Simulation summary

monoclinic NbAs₂ (20-1)/tetragonal InGaP₂ (100) [zincblende (110)] interface by r2SCAN+rVV10 (remark: this method failed a lab check: work of separation) => work of separation per unit area 1.04 J m-2
orthorhombic Cu₂SnTe₃ (010)/pyrite-type PtAs₂ (110) interface by r2SCAN+rVV10 (remark: this method failed a lab check: work of separation) => work of separation per unit area 1.17 J m-2
orthorhombic Sr₂PdO₃ (001)/monoclinic PbTi₃O₇ (100) interface by r2SCAN+rVV10 => work of separation per unit area 0.85 J m-2, shortest nearest-neighbor distance across the interface 2.23 Å, dipole potential step across the interface -0.56 eV
tetragonal TaO₂ (110)/CaFe2O4-type SrY₂O₄ (100) interface by r2SCAN+rVV10 (remark: this method failed a lab check: work of separation) => work of separation per unit area 1.18 J m-2